Simulation summary

V(Al)-N(O) in theta-aluminium oxide in C2/m (charge -2, spin 1, on the Al site with 4 O at a mean 1.77 Å and the O site with 3 Al at a mean 1.83 Å, about Cs symmetry, nucleus: Al with 6 O at 1.84 to 1.96 Å, part of the defect, 3.53 Å from the atom with the most spin) was studied in PBEsol on HSE06 geometries (remark: the isotropic part lacks core polarization), where its isotropic hyperfine parameter a for ²⁷Al equals -0.23 MHz and its axial part b of the aluminum-27 hyperfine interaction (A∥ = A_iso + 2b) equals 0.43 MHz.